Formula & Space group & System & Theory & Remark & Result \\
\hline
amorphous In-Zn oxide (In:Zn = 5:1) & - & O atom (bonded to 2 In and 2 Zn at 2.00 to 2.17 Å), defect-free, quenched sample 2 & r2SCAN meta-GGA & such values missed their lab check; a learned potential made the glass & ¹⁷O NMR quadrupolar coupling parameter C_Q -1.84 MHz; η (EFG) 0.40 \\
low-density amorphous structure of InGaZnO$_4$ at 4.75 grams per cubic centimetre & - & O atom (bonded to 2 Ga and 1 Zn; 3.89 Å from the defect) at an O vacancy (charge +2; the missing O was bonded to 1 In, 1 Ga and 1 Zn; nearest metals In at 2.3 Å, Zn at 2.4 Å, Ga at 2.7 Å, Zn at 2.9 Å and Zn at 3.5 Å) & LAK on r²SCAN geometries & such values missed their lab check; a learned potential made the glass; includes a lasting rearrangement of the glass; the sign means little, as η is near 1 & ¹⁷O NMR quadrupolar coupling parameter C_Q 4.05 MHz \\
O$_2$* → 2 O* on acac-precovered Ir(111) (3.1 acac/nm²) & - & 1.61 nm² cell, acac: acetylacetonate & rev-vdW-DF2 & this method missed its lab check on clean surfaces' barriers; the layer rearranges into a lower form than its reference; an adsorbed state may be short-lived; the layer has a lower arrangement that the search missed; the barrier may be far too high, as the path may not begin at the reactant's lowest pose; counts from the reactant's rearranged layer; the top may be too high, as its layer is in a higher form than the reactant's; the search may have missed a lower arrangement of the layer & activation energy from the adsorbed reactant 0.39 eV \\
free pair of neutral sulfur and scandium atoms & - & lowest electronic state found, relative to the separate atoms & scalar-relativistic LDA & not checked against measurements & two-body interaction energy at 1 Å separation 71.36 eV; two-body interaction energy at 1.1 Å separation 44.21 eV; two-body interaction energy at 1.2 Å separation 28.08 eV; two-body interaction energy at 1.3 Å separation 17.12 eV; two-body interaction energy at 1.4 Å separation 9.378 eV; two-body interaction energy at 1.5 Å separation 3.639 eV \\
Al-terminated θ-CuAl2(001) with a flat, clean surface & - & primitive surface cell & r2SCAN meta-GGA & - & Δd$_{12}$ -19.5 % \\
bare (110)-oriented tungsten surface & - & ordered monolayer of the phosphonic acid C8H19O3P (R-PO(OH)2 → RPO3* + H2, R = octyl), 4.72 molecules per nm², 1 per cell & rev-vdW-DF2 & - & N$_{gauche}$ in the tails 0 per cell; average number of bonds anchoring the adsorbate to the surface 3 per molecule; average length of the bonds between the molecule's oxygen and surface tungsten 2.05 Å \\
silicon (100) surface in the 2×1 reconstruction with one fluorine atom at each end of every dimer & - & etch step (*Si)2(*SiF)SiF + HF(g) → (*Si)(*SiF)SiF2 + *SiH (HF breaking the Si-Si back bond; biaxially strained by +2%), 1.23 nm² cell & r²SCAN+rVV10 & - & dipole change Δμ per cell along the outward surface normal (TS minus starting surface) 0.05 e Å; partial atomic charge (Hirshfeld) of the reacting F in the transition structure -0.06 e; partial atomic charge (Hirshfeld) of the reacting H in the transition structure 0.11 e; dipole change Δμ per cell along the outward surface normal (adsorbed-product state minus starting surface) -0.04 e Å \\
C & Fd$\bar{3}$m, No. 227 & 1/2[1$\bar{1}$0](111) slip, in the shuffle set & HSE06 on r²SCAN geometries & not checked against measurements & γ$_{us}$ (normal and lateral relaxation) 9768 mJ/m² \\
amorphous In-Ga-Zn-O (In:Ga:Zn = 1:3:6) & - & Zn atom (neighbours O at 1.90, 1.92 and 2.01 Å; nearest metal Ga at 2.83 Å; 2.14 Å from the defect) at an O vacancy (charge +1; the missing O was bonded to 1 Ga and 3 Zn; nearest metals Ga at 1.8 Å, Zn at 1.9 Å, Zn at 2.1 Å, Zn at 2.6 Å and Zn at 3.3 Å) & r2SCAN meta-GGA & a learned potential made the glass; this form is never the stable one in HSE06 & l = 0 component of the spin population in the atom's PAW augmentation sphere 0.006 electrons; on-site p spin magnetisation within the PAW radius 0.018 electrons; l = 2 spin population in the atom's PAW augmentation sphere 0.015 electrons \\
a-TiO$_2$ (4.1 OH/nm²) & - & H2 adsorbed on a full inhibitor layer of trimethoxy(propyl)silane (bound by Si(nPr)(OMe)3 + H* → SiC5H13O2* + CH4O; 2.0 per nm²), 1.46 nm² cell, gas at 10 Pa & transition-state theory on rev-vdW-DF2//r²SCAN+rVV10 & r2SCAN+rVV10 missed its lab check on layers' densities and losses; one patch of a glass that a learned potential made & log10 θ$_{mol}$,eq (fractional, non-reactive) at 250 °C -9.4 \\
Mo(PhEt)2 adsorbed on Mo(110) precovered with 4.6 CN per nm² & - & 1.75 nm² cell, PhEt: ethylbenzene & rev-vdW-DF2 & this method missed its lab check on clean surfaces & adsorption energy E$_{ads}$ (negative = bound) -1.80 eV; coverage-induced change in adsorption energy from the clean surface (positive if weaker) 0.40 eV \\
Nb(NH$_2$)⁺(g) → Nb(g) + NH$_2$⁺(g) & - & - & ωB97M-V//ωB97X-D3(BJ) & not checked against measurements & dissociation energy at 0 K 8.50 eV \\
metal–ferroelectric–metal stack (P4mm KNbO$_3$ (001) film, RuAl (001) electrodes with Ru termination, short-circuited) & - & 17 cation planes thick, ending in NbO2, CsCl-type RuAl strained to fit the film, abrupt single-domain model & PBEsol on r²SCAN+rVV10 geometries & the same calculation in r2SCAN+rVV10 missed its lab check; the electrode is strained by up to 5.8%; sensitive to the k-mesh; carriers spilled into the film in r2SCAN+rVV10, so barriers and fields reflect a pinned band edge, not the interface; includes any change in the interface's bonding & change in the interfacial barrier E$_C$ − E$_F$ on ferroelectric switching (P away from minus toward the electrode) 0.75 eV \\
a free-standing (0001) film of 4 cation layers cut from wurtzite (P63mc) GaN & - & bare, faces named by its polarization as cut & r²SCAN+rVV10 & not checked against measurements; the film left that phase as it relaxed, and what it became depends on the search & average bond length in cation layer 1 from the positive polar surface 1.841 Å; average bond length in cation layer 2 from the positive polar surface 1.840 Å; average bond length in cation layer 3 from the positive polar surface 1.840 Å; average bond length in cation layer 4 from the positive polar surface 1.841 Å \\
bare Ru(0001) & - & surface Ru atom (bonded to 9 Ru, and to N and Ti of the adsorbate; 0.2 Å above the adsorbate-free surface's top heavy atom) beside intact adsorbed Ti(NMe2)4, coverage 0.99 per nm² & r²SCAN+rVV10 & - & d$_{min}$(Ru–Ru) 2.66 Å; largest bond length d(Ru–Ru) 2.83 Å; distance from surface Ru to the bonded N atom of the adsorbate 2.17 Å; distance from surface Ru to the bonded Ti atom of the adsorbate 2.77 Å \\
the gas-phase dissociative electron attachment e⁻ + ReMe → Re + CH3⁻ & - & - & CCSD(T)//ωB97X-D3(BJ) & not checked against measurements & 0 K thermochemical threshold energy 1.87 eV \\
gas-phase dissociative electron attachment e⁻ + SiMeI2 → SiI2⁻ + CH3 & - & - & r²SCAN-D4//ωB97X-D3(BJ) & not checked against measurements & 0 K thermochemical threshold energy 0.26 eV \\
Si3N4 on Si(111) & - & N atom (bonded to 1 H at 1.01 Å and 2 Si at 1.70 to 1.75 Å; 4.6 Å into the amorphous Si3N4 from the interface) in a stack & PBEsol ΔSCF on HSE06 geometries & atoms' shifts narrowly missed their lab check; one small model of the interface & core-level shift (CLS) of N 1s from its mean binding energy at interior sites of the amorphous Si$_3$N$_4$ 0.32 eV; N 1s BE shift due to initial-state effects, relative to the average BE inside the a-Si$_3$N$_4$ layer 0.01 eV; final-state part of the N 1s CLS (vs. a-Si$_3$N$_4$ interior mean) 0.31 eV \\
α-cristobalite SiO$_2$(101) (4.9 single silanols per nm²) with adsorbed ReF$_6$ & - & coverage 0.61 per nm², intact & r²SCAN+rVV10 & this method missed its lab check & adsorption energy (negative if bound) -0.40 eV \\
an O vacancy in a stack of amorphous Al2O3 between Ru(0001) electrodes & - & 2.1 Å from the electrode's outer plane at interface 1, at a site bonded to 2 Al + 1 Ru, 10.5×10¹³ per cm² & HSE06 hybrid DFT & one site in one model; run without spin; not checked against measurements & defect formation energy for electrons exchanged with the electrode Fermi level, with respect to O$_2$ molecules 3.60 eV; gettering energy of this site's O into interior interstitial sites of the electrode (negative = favorable) 4.70 eV; segregation energy of this site's O to the nearer interface (negative = segregation favored) 0.57 eV \\
the gas-phase reaction Ag(OEt) → Ag + OEt & - & - & ωB97M-V//PBE0-D3(BJ) & not checked against measurements & BDE at 298 K 182.3 kJ/mol; ΔG$_r$ at 298 K and 1 bar 145 kJ/mol; ΔG$_r$ at 500 K and 1 bar 119 kJ/mol; ΔG$_r$ at 700 K and 1 bar 93 kJ/mol \\
formation of Ta(CH$_3$C(CH$_2$)CH$_3$)(CH$_3$)$_3$Cl* and H* from Ta(CH$_3$CH(CH$_2$)CH$_3$)(CH$_3$)$_3$Cl* on the Al-terminated (110) facet of Al$_3$Ta & - & - & harmonic transition-state theory on r²SCAN+rVV10//rev-vdW-DF2 & the same calculation in rev-vdW-DF2 missed its lab check on barriers; further bonds break past the saddle & log10 k$_f$(200 °C) in s⁻¹ 3.1; log10 k$_f$(300 °C) in s⁻¹ 4.9; log10 k$_f$(400 °C) in s⁻¹ 6.2; log10 k$_b$ (s⁻¹ per site, unit coverages) at 300 °C 10.4 \\
BeSe & F-43m & slip by 1/2[1-10] on (110) & LDA on r²SCAN geometries & not checked against measurements; the true top may lie between two points & γ$_{us}$ (normal and lateral relaxation) 1395 mJ/m² \\
the gas-phase reaction Si(NEtMe)(OMe)3 → Si(NHMe)(OMe)3 + C2H4 & - & - & r²SCAN-D4//PBE0-D3(BJ) & not checked against measurements & ΔH_298K for the reaction 82.5 kJ/mol \\